First-principles data

r²SCAN run on wurtzite GaN co-doped with Mg (16.7% of cation sites) and Ti (16.7% of cation sites), (0001) film at 0% biaxial strain, one quasi-random Ga32Mg8Ti8N48 cell (remark: not checked against measurements) finished: open-circuit LA velocity along c, v_L^D = 7.65 km s⁻¹
r²SCAN run on amorphous InGaZnO4 (cooled at 3 K/ps), O atom (bonded to 1 In and 2 Ga; to 2 In and 1 Ga without the defect; 2.91 Å from the defect) at interstitial H (charge -1; as a hydroxyl; nearest metals Ga at 2.2 Å, In at 2.5 Å, Zn at 2.6 Å, Ga at 2.7 Å and Ga at 2.8 Å) (remark: such values missed their lab check; a learned potential made the glass; it may ionize in a larger cell; metals trap two of the electrons, and in HSE06 such forms are almost never as stable as charge +1; includes a lasting rearrangement of the glass) finished: ¹⁷O quadrupolar coupling constant C_Q = 5.17 MHz, asymmetry η_Q of the quadrupole coupling tensor = 0.80
LAK on r²SCAN geometries run on amorphous Ga-Zn-O with Ga:Zn = 2:1, O atom (bonded to 1 Ga and 2 Zn at 1.81 to 1.94 Å), defect-free, quenched sample 2 (remark: such values missed their lab check; a learned potential made the glass) finished: ¹⁷O quadrupolar coupling constant C_Q = -3.75 MHz
B2GP-PLYP-D3(BJ)//ωB97X-D3(BJ) run on gas-phase dissociative electron attachment e⁻ + C3F8 → n-C3F7⁻ + F, parent molecule: octafluoropropane (remark: not checked against measurements) finished: reaction threshold energy from thermochemistry at 0 K = 3.28 eV
r²SCAN-D4//ωB97X-D3(BJ) run on unimolecular decomposition of SbOCl3(g) to SbCl3(g) and O(g) (remark: not checked against measurements) finished: 0 K bond dissociation energy = 2.39 eV
HSE06 on r²SCAN geometries run on In2O3 with an amorphous structure, O atom (bonded to 3 In at 2.10 to 2.14 Å), defect-free, quenched sample 2 (remark: such values missed their lab check; a learned potential made the glass) finished: ¹⁷O quadrupolar coupling constant C_Q = 5.27 MHz
TASK on r²SCAN geometries run on heavily gallium-doped 3C-SiC (F-43m) with 1.56% silicon-site substitution (7.6×10²⁰ cm⁻³), periodic array of neutral dopants, at the undoped r2SCAN lattice, no spin-orbit coupling (remark: the same calculation in HSE06 missed its lab check) finished: optical effective mass of the undoped host at the same hole concentration in the rigid-band approximation = 0.654 mₑ, ħω_p (unscreened, undoped host in the RBA, equal hole density) = 1.26 eV
HSE06-D3(BJ)//r²SCAN+rVV10 run on amorphous SiO2 with 4.1 OH per nm², carrying the product of O-H* + Ru(dmpd)2 → O-Ru(dmpd)* + Hdmpd, reaction Ru(dmpd)* + H2 → RuH* + Hdmpd, 1.45 nm² cell (remark: not checked against measurements; one patch of a glass that a learned potential made; the precursor's own reaction is doubtful; the slab has a lower form) finished: ΔE_r for forming the adsorbed products from the non-interacting reactants = -0.37 eV, reaction energy from the separated reactants to the separated products = 2.21 eV, desorption energy of the gaseous by-product = 2.59 eV